Computed values

crystal & space group & case & theory & result \\
\hline
ordered NiGe0.5Si0.5(001) & #11 & 11.3 Å thick film & r²SCAN & average nearest-neighbor distance 2.288 Å; geometric slab thickness excluding atomic radii 10.36 Å; min. internuclear distance 2.244 Å \\
AgAl & P-6m2 & (11-20) surface, 4.4 Å film & GGA-PBEsol & average nearest-neighbor distance 2.625 Å; geometric slab thickness excluding atomic radii 2.879 Å; min. internuclear distance 2.620 Å \\
Zr4CN(100) & #65 & 7.6 Å thick film & GGA-PBEsol & average nearest-neighbor distance 2.239 Å; geometric slab thickness excluding atomic radii 6.527 Å; min. internuclear distance 2.182 Å \\
PbSbO2Cl & Cmcm & (100) surface, 8.5 Å film & GGA-PBE & average nearest-neighbor distance 2.330 Å; geometric slab thickness excluding atomic radii 8.190 Å; min. internuclear distance 1.985 Å \\
CoNi3B2(110) & #42 & 5.4 Å thick film & GGA-PBEsol & average nearest-neighbor distance 2.016 Å; geometric slab thickness excluding atomic radii 4.578 Å; min. internuclear distance 1.992 Å \\
Co3Ru(0001) & #194 & 8.0 Å thick film & GGA-PBEsol & average nearest-neighbor distance 2.438 Å; geometric slab thickness excluding atomic radii 5.992 Å; min. internuclear distance 2.430 Å \\
Fe2RhCo(110) & #225 & 8.2 Å thick film & GGA-PBEsol & average nearest-neighbor distance 2.453 Å; geometric slab thickness excluding atomic radii 6.255 Å; min. internuclear distance 2.380 Å \\
Sb2SSeTe(010) & #11 & 6.1 Å thick film & GGA-PBEsol & average nearest-neighbor distance 2.602 Å; geometric slab thickness excluding atomic radii 4.164 Å; min. internuclear distance 2.422 Å \\
cubic aluminum nitride(110) & #216 & 7.7 Å thick film & r²SCAN & average nearest-neighbor distance 1.836 Å; geometric slab thickness excluding atomic radii 6.141 Å; min. internuclear distance 1.779 Å \\
PbSiC2(11-20) & #160 & 6.8 Å thick film & GGA-PBE & average nearest-neighbor distance 1.844 Å; geometric slab thickness excluding atomic radii 6.849 Å; min. internuclear distance 1.386 Å \\
LiCoAs(001) & #129 & 6.1 Å thick film & GGA-PBEsol & average nearest-neighbor distance 2.437 Å; geometric slab thickness excluding atomic radii 3.886 Å; min. internuclear distance 2.323 Å \\
V2CAs MAX phase(11-20) & - & 4.6 Å thick film & r²SCAN & average nearest-neighbor distance 2.106 Å; geometric slab thickness excluding atomic radii 3.814 Å; min. internuclear distance 1.960 Å \\
high-temperature tetragonal niobium oxyphosphate(100) & - & 16.1 Å thick film & GGA-PBEsol & average nearest-neighbor distance 1.606 Å; geometric slab thickness excluding atomic radii 15.58 Å; min. internuclear distance 1.465 Å \\
TiNiSi2 & - & (001) film, about 10 Å thick (on the ordered crystal's own axes), with Hf for the outermost Ti & GGA-PBEsol & average nearest-neighbor distance 2.352 Å; thickness t measured between outermost atomic centres 8.080 Å; shortest interatomic distance between a substituted site and the remainder of the film 2.574 Å \\
CaAu2Cd & - & (110)-oriented film, ≈7 Å thick, Ca → In substitution at the outermost Ca sites & GGA-PBEsol & average nearest-neighbor distance 2.901 Å; thickness t measured between outermost atomic centres 5.066 Å; shortest interatomic distance between a substituted site and the remainder of the film 2.954 Å \\
ordered Mg0.5Zn0.5O(100) & #31 & 6.6 Å thick film & GGA-PBE & average nearest-neighbor distance 1.927 Å; geometric slab thickness excluding atomic radii 5.007 Å; min. internuclear distance 1.892 Å \\
Ta2NbSi6(001) & #21 & 6.6 Å thick film & GGA-PBEsol & average nearest-neighbor distance 2.592 Å; geometric slab thickness excluding atomic radii 4.510 Å; min. internuclear distance 2.544 Å \\
CdMnTe2 & P-3m1 & (11-20) surface, 4.1 Å film & GGA-PBEsol & average nearest-neighbor distance 2.825 Å; geometric slab thickness excluding atomic radii 2.877 Å; min. internuclear distance 2.797 Å \\
Ta2NbC3(10-10) & #164 & 5.4 Å thick film & GGA-PBEsol & average nearest-neighbor distance 2.039 Å; geometric slab thickness excluding atomic radii 4.285 Å; min. internuclear distance 2.008 Å \\
Al & Fm-3m & (110) surface, 7.1 Å film & GGA-PBEsol & average nearest-neighbor distance 2.772 Å; geometric slab thickness excluding atomic radii 5.515 Å; min. internuclear distance 2.757 Å \\
CuGaAl(110) & #216 & 12.2 Å thick film & GGA-PBEsol & average nearest-neighbor distance 2.483 Å; geometric slab thickness excluding atomic radii 10.26 Å; min. internuclear distance 2.472 Å \\
TaGa2Al(100) & #119 & 7.6 Å thick film & GGA-PBEsol & average nearest-neighbor distance 2.672 Å; geometric slab thickness excluding atomic radii 5.963 Å; min. internuclear distance 2.626 Å \\
SnPtSe4 & #12 & 2D form, 2 layers thick & rev-vdW-DF2 & average nearest-neighbor distance 2.569 Å; thickness t measured between outermost atomic centres 8.682 Å; mean interlayer spacing ⟨d⟩ 5.641 Å \\
Ti2Cd(110) & #139 & 8.1 Å thick film & GGA-PBE & average nearest-neighbor distance 2.801 Å; geometric slab thickness excluding atomic radii 6.371 Å; min. internuclear distance 2.736 Å \\